{"compound": "C2N2Te", "space_group": "Cmce, no. 64", "method": "MACE-MPA-0+D3(BJ) (machine-learned potential)", "remark": "doubtful: it relaxed to a cell whose proportions differ from the given one's by over 8%", "volume [Å³ per atom]": 24.6}
{"compound": "NpP", "space_group": "Fm-3m", "method": "GGA-PBEsol", "volume [Å³ per atom]": 21.0}
{"compound": "Y5SiS4", "space_group": "I4/m, no. 87", "method": "HISS", "volume [Å³ per atom]": 21.8}
{"compound": "Au2SnSb2", "space_group": "R-3m, no. 166", "system": "-3% biaxial strain parallel to (0001)", "method": "DFT-LDA", "volume [Å³ per atom]": 22.7}
{"compound": "Ca2Sc3GaB4O14", "space_group": "R3, no. 146", "method": "SevenNet-0 (machine-learned potential)", "volume [Å³ per atom]": 15.4}
{"compound": "Cu2CdGeSe2Te2", "space_group": "C2, no. 5", "system": "-1.6% biaxial strain parallel to (010)", "method": "MACE-MPA-0 (machine-learned potential)", "volume [Å³ per atom]": 26.5}
{"compound": "SiSe (silicon monoselenide)", "space_group": "F-43m, no. 216", "method": "vdW-DF", "volume [Å³ per atom]": 32.0}
{"compound": "ordered CdHf0.5Zr0.5N2", "space_group": "Cmmm, no. 65", "method": "r2SCAN meta-GGA", "volume [Å³ per atom]": 12.5}
{"compound": "DyRuNi", "space_group": "Imma, no. 74", "method": "PET-OMat-S (machine-learned potential)", "volume [Å³ per atom]": 16.5}
{"compound": "Sc2Pd4ZnIn", "space_group": "R-3m", "system": "+1.5% biaxial strain in the (11-20) plane", "method": "PET-OMAD-S (machine-learned potential)", "volume [Å³ per atom]": 16.5}
{"compound": "HfSiC2", "space_group": "R3m", "system": "+2.25% uniaxial strain along [0001]", "method": "GGA-PBEsol", "volume [Å³ per atom]": 13.1}
{"compound": "Ca2Pd6Ga", "space_group": "C2/m", "method": "GGA-PBEsol", "volume [Å³ per atom]": 17.6}
{"compound": "TiMoPtSi3", "space_group": "Amm2", "system": "-1.2% uniaxial strain along [001]", "method": "GGA-PBEsol", "volume [Å³ per atom]": 14.2}
{"compound": "Nb3ZrSi2Sn2", "space_group": "P-6m2", "method": "GGA-PBEsol", "volume [Å³ per atom]": 19.3}
{"compound": "MoPd12", "space_group": "Im-3, no. 204", "method": "GGA-PBEsol", "volume [Å³ per atom]": 15.1}
{"compound": "MgCd2Sn2Se5", "space_group": "R-3m, no. 166", "system": "R-3m site ordering, fraction of unlike pairs = 20%", "method": "r2SCAN meta-GGA", "volume [Å³ per atom]": 24.2}